crystal; symmetry; case; functional; ΔEf [eV]
AlBNP; Pmc2₁; neutral antisite B on the Al sublattice, 64-atom cell, from the pure elements; DFT-r2SCAN; 2.0